| crystal | symmetry | functional | result |
|---|---|---|---|
| RbNpN₂ | C2/m, #12 | r2SCAN | electron density of states mass 1.2 m_e; effective density of conduction states at 300 K 3.2e+19 per cm³; distance to the next conduction band of its spin 0.26 eV; distance to the conduction bottom of the other spin 0.26 eV; hole mass 4.0 m_e; hole density of states mass 3.7 m_e |
| Cu3Au2Al | Cmmm | r2SCAN | states at the Fermi level 0.29 per eV per atom |
| SrMg₆Si₂ | P4/mmm, #123 | r2SCAN | volume 23 Å³/atom |
| Sr₂InSn | P2₁/m, #11 | r2SCAN | electrons per atom (filled shells, Sn 5p) 3.6; band centre from the Fermi level (filled shells, Sn 5p) -1.54 eV |
| PtCu₅ | C2/m, #12 | r2SCAN | interband ε2 (3 eV) 9.5; interband ε2 (5 eV) 5.4 |
| Sr₃Si₄ | Immm, #71 | r2SCAN | mean Bader basin volume (Sr) 20.8 Å³; mean Bader basin volume (Si) 29.0 Å³ |
| ZnInGaSe3S | P1 | r2SCAN+rVV10 | distance to the next valence band 0.00 eV |
| InSn₄ | Immm, #71 | r2SCAN | colour CIELAB (L*) 94; colour CIELAB (a*) -1; colour CIELAB (b*) -1; colour CIELAB (C*) 1 |
| BaSr₂(BO₃)₂ | C2/m, #12 | r2SCAN | bulk modulus 49 GPa |
| Nb3VRu2 | Cmmm | r2SCAN | calculated band gap 0.0 eV |
| MgRhF₆ | R3̄, #148 | r2SCAN shifted to the HSE06 gap | refractive index at 589 nm (across c) 1.86; refractive index at 589 nm (along c) 2.07 |
| MgCo(OH)₂Cl₂ | P3m1, #156 | r2SCAN+U+rVV10 | hole mass (in the ab plane) 1.7 m_e |
| KHgBe₂F₈ | C2/m, #12 | r2SCAN | volume 14 Å³/atom |
| PdRhF6 | P21/c | r2SCAN | electron density of states mass 10 m_e; effective density of conduction states at 300 K 8.4e+20 per cm³; distance to the next conduction band of its spin 0.51 eV; hole mass 5.7 m_e; hole density of states mass 8.0 m_e; effective density of valence states at 300 K 5.7e+20 per cm³ |
| AsTeSe₂ | P1, #1 | HSE06 | calculated band gap 1.4 eV |
| Hf3CoPd2Zn3 | P-62m | r2SCAN | absorption of a small sphere in water (400 to 700 nm) 12 μm²/μm³; absorption of a small sphere in water (700 to 1350 nm) 3.8 μm²/μm³ |